Computed values

Rb4F3Br in Pmmm, orthorhombic / GGA-PBEsol / average electron effective mass 0.45 m₀
B2Al2P3Sb in Cm, monoclinic / r²SCAN / average electron effective mass 0.34 m₀
La2SnN2Se2 in I4/mmm, tetragonal / r²SCAN / average electron effective mass 0.16 m₀
GaBN2 in P-6m2 / r2SCAN+D4 / average electron effective mass 0.63 m₀